Task: estimate the SCAN result for Sb on the Mg site in ordered Mg₀.₅Cd₀.₂₅Hg₀.₂₅Se in I-42m, #121 (x_Sb = 25%) (remark: doubtful: the cells may differ in a second way, such as a distortion that only some of them made, so their differences needn't come from the stated change).
Answer: calculated largest energy gap near the Fermi level 0.367 eV